CAM-B3LYP run on ordered Ge0.5Si0.5O2 (Cmmm, #65) finished: calculated energy gap = 8.63 eV
DFT-LDA run on BiSbSe3 (P2_1/m, #11) finished: ΔE_f = -0.22 eV atom⁻¹